Computed values

monoclinic Na2CuV2F14 (P21) was studied in r2SCAN+U+rVV10, where its density equals 3.34 g/cm^3 and its ΔE vs. competing phases equals 24 meV/atom.

Within PBE, β-InCl is found to have a density of 3.98 g/cm^3, a ΔE vs. competing phases of -23 meV/atom and a cohesive energy of 2.74 eV atom⁻¹. In experiments on it, the density is 4.18 g/cm³ (red, 298 K). In experiments on InCl (P213), the cohesive energy is 2.95 eV per atom.

monoclinic Na3Cr3Ti2O10 (Cm) was studied in r²SCAN, where its density equals 3.84 g/cm^3, its ΔE vs. competing phases equals 8 meV/atom and its cohesive energy equals 5.50 eV atom⁻¹.

cubic SiH4 (I-43m) was studied in PBE, where its density equals 0.56 g/cm^3, its ΔE vs. competing phases equals 4 meV/atom and its cohesive energy equals 2.72 eV atom⁻¹.

rhombohedral MgHfO3 (R3c) was studied in vdW-DF-cx, where its density equals 7.30 g/cm^3 and its ΔE vs. competing phases equals 40 meV/atom.

Within r²SCAN, hexagonal CaCuP (P63/mmc) is found to have a density of 4.07 g/cm^3, a cohesive energy of 4.12 eV atom⁻¹ and a DOS(EF) of 0.04 per eV per atom.

Within r2SCAN+D4, monoclinic LuO(OH) (P21/m) is found to have a density of 8.42 g/cm^3 and a ΔE vs. competing phases of -24 meV/atom.

trigonal SrMg2FeH8 (P-3m1) was studied in r²SCAN, where its density equals 2.94 g/cm^3, its ΔE vs. competing phases equals -25 meV/atom and its cohesive energy equals 2.82 eV atom⁻¹.

PbSb2O6-type MnSb2O6 was studied in PBE, where its density equals 5.78 g/cm^3, its ΔE vs. competing phases equals 95 meV/atom and its cohesive energy equals 4.45 eV atom⁻¹.

Within PBEsol, Ba2SrWO6 (C2/m) is found to have a density of 6.87 g/cm^3.

Within r2SCAN+U, orthorhombic CsCuCrF6 (Imma) is found to have a density of 4.36 g/cm^3 and a ΔE vs. competing phases of -20 meV/atom.

Within PBEsol, monoclinic TlSnF3 (Cm) is found to have a density of 6.48 g/cm^3.